First-principles data

compound & system & theory & remark & C_Q(¹¹⁵In) [MHz] & η$_{Q}$ \\
\hline
amorphous InGaZnO4 & In atom (bonded to 5 O; 3.27 Å from the defect) at interstitial H (charge -1; as a hydroxyl; nearest metals Ga at 2.3 Å, In at 2.8 Å, In at 2.9 Å, In at 3.2 Å and In at 3.3 Å) & r2SCAN & such values missed their lab check, which had only other elements; a learned potential made the glass; it may ionize in a larger cell; metals trap two of the electrons, and in HSE06 such forms are almost never as stable as charge +1 & 193 & 0.59 \\